With r²SCAN+rVV10, we obtain for an Ir monomer at a close-packed step on Pt(100) (remark: the adatom is metastable, as it's lower once it enters or rearranges the surface; functionals disagree on its spin) a distance to the nearest Pt atom (at the step's foot) of 2.54 Å, a Bader charge (at the step's foot) of 0.15 e and a magnitude of its Hirshfeld spin moment (at the step's foot) of 1.13 μB.